DFT results

With DFT (r2SCAN), we obtain for PbBiAsS5 [P-1] a V/N of 26.0 Å^3/atom.

Calculations on lithium trisilicate [Pbcm] (uniaxially strained by +0.8% along [100]) with hybrid DFT (HSE06) yield a calculated band gap of 7.16 eV.

With hybrid DFT (HSE06), we obtain for MgCd2ZnTe4 [R3m] (R3m order with 30% unlike pairs) a configurational energy relative to the ordered R3m structure containing 40% unlike pairs of 0.728 meV per atom.

Calculations on intermetallic WPd4 [I4/m] with SevenNet-l3i5 (machine-learned potential) yield a V/N of 15.2 Å^3/atom.

With DFT-PBEsol, we obtain for intermetallic CoPtCu5 [Cm] (ε_biax = +1% in the (001) plane) a net magnetization of 0.24 Bohr magnetons per atom.

Calculations on TiGeO4 [C2/m] (C2/m ordering, 25% unlike pairs) with DFT-PBEsol yield a median ħω of optical transitions of 6.722 eV.

With hybrid DFT (HSE06), we obtain for silver antimony ditelluride [Amm2] (in the AuSbTe2 lattice) an average DOS within approximately ±0.2 eV of the Fermi level of 0.268 states/eV per atom and a mean Fermi speed of 6.842 10⁵ m/s.

Calculations on Ba2GeS3 [C2/c] (in the Sr2GeS3 lattice) with DFT (r2SCAN) yield a calculated band gap of 1.82 eV.

Calculations on intermetallic Nb3Zr2W3 [Immm] with DFT-PBEsol yield a Debye temperature (elastic) of 261.7 K.

Calculations on sodium strontium iron nitride (NaSr2Fe2N3) [Cc] with DFT (r2SCAN) yield a net magnetization of 0.00 Bohr magnetons per atom.

Calculations on 2H-NbS2 [P63/mmc] (+2% uniaxial strain along [11-20], other dimensions held) with rev-vdW-DF2 yield an average DOS within approximately ±0.2 eV of the Fermi level of 0.936 states/eV per atom, a ΔE vs. the undeformed cell of 3.816 meV per atom and a uniaxial normal stress (compression negative) of 3.400 GPa.

With DFT (r2SCAN), we obtain for Y2TiCu6 [P6/mmm] a formation energy of -0.07 eV atom⁻¹.

With DFT-PBEsol, we obtain for Nb2WIrO8 [Imm2] an average DOS within approximately ±0.4 eV of the Fermi level of 0.393 states/eV per atom.

With DFT (LDA), we obtain for ordered GaTe0.5Se0.5 [P-3m1] (remark: doubtful) an average electron effective mass of 0.27 m_0.

With PBEsol+DMFT, we obtain for Ta2CrPd9 [P4/mmm] a calculated band gap of 0.00 eV.

With SevenNet-0 (machine-learned potential), we obtain for sodium aluminum hydride (Na2AlH5) [P4/mmm] a V/N of 12.0 Å^3/atom.

Calculations on yttrium zinc oxide (YZn2O6) [P-31m] with DFT-PBEsol (remark: doubtful: the cells may be in different spin or electronic states, so their differences needn't come from the stated change) yield an average DOS within approximately ±0.2 eV of the Fermi level of 1.469 states/eV per atom.

Calculations on Be2Cd3Se2Te3 [R3m] with DFT-PBEsol yield a directionally averaged hole effective mass (harmonic mean) of 0.236 m_0.

Calculations on cobalt iron selenide (CoFe2Se4) [C2/m] with DFT-PBEsol yield a B_0 of 95 GPa.

Calculations on double perovskite Cs2CuBiCl6 [Fm-3m] with DFT-PBEsol yield a G_VRH of 11.21 GPa, a Hill-averaged Young's modulus of 30.44 GPa, a polycrystalline Poisson's ratio ν (Hill average) of 0.358, an isotropic aggregate V_P of 3.363 km s⁻¹ and a transverse sound velocity v_t of the polycrystalline aggregate of 1.583 km s⁻¹.

With DFT (r2SCAN), we obtain for intermetallic Pd3Al7 [Im-3m] a crystal density of 5.090 g cm⁻³, an average nearest-neighbor distance of 2.554 Å, a lattice parameter a of 8.720 Å and an average distance from the Al site to its first coordination shell of 2.648 Å.

With hybrid DFT (HSE06), we obtain for intermetallic Ti8Co7Ir [I4/mmm] a net magnetization of 0.44 Bohr magnetons per atom.

With hybrid DFT (HSE06), we obtain for Tl2PdF3I [Amm2] a calculated minimum direct band gap of 2.050 eV.

With EAM (force field), we obtain for intermetallic CoPdNi3 [Imm2] (uniaxially strained by +1.2% along [001]) a V/N of 11.9 Å^3/atom.